Within vdW-DF3-opt1, tetragonal ordered LiCl₀.₅I₀.₅ (space group I4̄2d, No. 122) is found to have a volume of 25.3 Å³ per atom. trigonal TiSiC₂ (space group P3m1, No. 156) was studied in r2SCAN, where its lattice constant a equals 3.237 Å, its lattice constant c equals 5.143 Å, its density equals 3.557 g/cm³, its mean distance to the nearest neighbour equals 1.916 Å, its shortest distance from C to its first shell of neighbours equals 1.876 Å and its longest distance from C to its first shell of neighbours equals 2.115 Å.